Simulation summary

We ran r²SCAN+U on Mn2Ti3SnO12 (space group Cmmm) and found that its largest local moment is 2.60 μ_B, its volume magnetization μ0M is 0.00 T and its FM stabilisation energy against the most favourable competing order is -5 meV per magnetic atom.
When AgO₃P (space group #15) is calculated with DFT (r2SCAN), the density is 4.26 g/cm³, the energy relative to the most stable decomposition products is 31 meV/atom and the cohesive energy per atom is 4.63 eV/atom.